| Compound | Case | Functional | Remark | Result |
|---|---|---|---|---|
| bilayer of MoSiGeN4 (N-Si-N-Mo-N-Ge-N from the bottom) on MoSiGeN4 (N-Ge-N-Mo-N-Si-N from the bottom) with its upper layer shifted 1/6 of the cell's long diagonal from AbBcBbA AcCbCcA stacking | sites lettered from the bottom, anions in capitals, AbBcBbA BaAcAaB is at 1/3 | r2SCAN+rVV10 | not checked against measurements | energy relative to AbBcBbA BaAcAaB stacking 61.12 meV per unit cell; interlayer spacing between the facing atomic planes 3.220 Å |
| a bilayer of MoSiGeN4 (N-Ge-N-Mo-N-Si-N from the bottom) on MoSi2N4 in AbBcBbA AcCbCcA stacking | sites lettered from the bottom, anions in capitals, strained to a common lattice | rev-vdW-DF2 | not checked against measurements | energy relative to AbBcBbA BaAcAaB stacking 71.47 meV per unit cell; interlayer spacing between the facing atomic planes 3.422 Å; electrostatic potential step (vacuum above minus below) 560.9 mV |
| bilayer of WSiGeN4 (N-Ge-N-W-N-Si-N from the bottom) on WSi2N4 midway between AbBcBbA BaAcAaB and AbBcBbA CbBaBbC stacking | sites lettered from the bottom, anions in capitals, strained to a common lattice | HSE06-D3(BJ) on r2SCAN+rVV10 geometries | not checked against measurements; sensitive to the layer spacing, which this method didn't relax | energy relative to AbBcBbA BaAcAaB stacking 48.15 meV per unit cell |